optB86b-vdW on r2SCAN geometries gives dissolved Be in NbSi2 (P6222) (rich limits set by the pure elements or spontaneous vacancies, ignoring other compounds) (remark: not checked against measurements) a Nb-rich equilibrium activation enthalpy of interstitial diffusion, with its most stable site as the zero of energy of 2.95 eV and a Si-rich equilibrium activation enthalpy of interstitial diffusion, with its most stable site as the zero of energy of 2.15 eV. RPBE on r2SCAN geometries predicts that Rh impurity in zirconium disilicide (ZrSi2) (Cmcm) (chemical potentials bounded by the elemental phases or spontaneous vacancy formation, competing compounds not considered) (remark: not checked against measurements) has a Zr-rich equilibrium activation enthalpy of interstitial diffusion, with its most stable site as the zero of energy of 3.04 eV and a Si-rich equilibrium activation enthalpy of interstitial diffusion, with its most stable site as the zero of energy of 2.92 eV. RPBE on r2SCAN geometries predicts that Mg impurity in zirconium nitride (ZrN) (Fm-3m) (chemical potentials bounded by the elemental phases or spontaneous vacancy formation, competing compounds not considered) (remark: not checked against measurements) has a Zr-rich equilibrium activation enthalpy of interstitial diffusion, with its most stable site as the zero of energy of 9.29 eV and a N-rich equilibrium activation enthalpy of interstitial diffusion, with its most stable site as the zero of energy of 11.26 eV. RPBE on r2SCAN geometries predicts that Ga impurity in tungsten carbide (WC) (P-6m2) (chemical potentials bounded by the elemental phases or spontaneous vacancy formation, competing compounds not considered) (remark: not checked against measurements) has a W-rich equilibrium activation enthalpy of interstitial diffusion, with its most stable site as the zero of energy of 5.41 eV and a C-rich equilibrium activation enthalpy of interstitial diffusion, with its most stable site as the zero of energy of 5.82 eV.